Simulation summary

Calculations on a complex of S replacing C and a missing C atom in 4H-silicon carbide (most favourable atomic arrangement for each defect charge) with HSE06 (remark: its two charges lie on unlike sites or axes; not checked against measurements) yield a trap level Et − Ev (+/0) of 1.69 eV, a pressure coefficient of ε(+1/0) − EV of 4 meV/GPa and a pressure coefficient of the energy separation from the (+1/0) level up to the CBM of -2 meV/GPa.
With HSE06, we obtain for Tc replacing Al in wurtzite aluminum nitride (total magnetization (μB): 5 for q = -1, 4 for q = -2) a trap level Et − Ev (-/2-) of 5.14 eV and a trap depth Ec − Et (-/2-) of 0.45 eV.
With HSE06, we obtain for C on Y's site in rhombohedral YOF (R-3m) (remark: the host's gap may be too narrow; this method missed its lab check) a trap level Et − Ev (3-/4-) of 5.58 eV and a trap depth Ec − Et (3-/4-) of 1.06 eV.
With r²SCAN with HSE06 band edges, we obtain for Nb replacing Li in ferroelectric lithium tantalate (R3c) (remark: less sure for a partly filled d or f shell; a charge may not be stable; the host's gap is unsure) a trap level Et − Ev (0/-) of 4.71 eV, a trap depth Ec − Et (0/-) of 0.73 eV, a trap level Et − Ev (-/2-) of 4.71 eV and a trap depth Ec − Et (-/2-) of 0.72 eV.
With r²SCAN, we obtain for Sr on Hf's site next to Y on Hf's site in HfZrO4 (Pc) (an ordered alloy, in its lowest form at each charge) (remark: the pair may not be bound; its two charges lie on unlike sites or axes; not checked against measurements) a trap level Et − Ev (-/3-) of 0.64 eV, a pressure coefficient of ε(-1/-3) − EV of 11 meV/GPa and a pressure coefficient of the energy separation from the (-1/-3) level up to the CBM of 2 meV/GPa.
Calculations on Fe replacing Al in Al7BN8 (Cm) (ordered compound, not a random alloy, Wyckoff site 4b, 4 × N at d_avg = 1.90 Å) with DD-RSH-CAM (remark: less sure for a partly filled d or f shell; this method missed its lab check) yield a trap level Et − Ev (2+/0) of 0.66 eV, a trap depth Ec − Et (2+/0) of 5.23 eV, a trap level Et − Ev (0/-) of 3.75 eV and a trap depth Ec − Et (0/-) of 2.14 eV.
With HISS, we obtain for interstitial Ta in wurtzite GaN (P63mc) (net spin 0 μB at charge +3 and 1 μB at charge +2) (remark: the same atoms are lower as another defect; this method missed its lab check) a trap level Et − Ev (3+/2+) of 2.52 eV and a trap depth Ec − Et (3+/2+) of 1.54 eV.
Calculations on Er replacing Zr in polar orthorhombic zirconium dioxide with HSE06 (remark: the host's gap may be too narrow; not checked against measurements; 4f levels left out) yield a trap level Et − Ev (+/-) of 0.85 eV.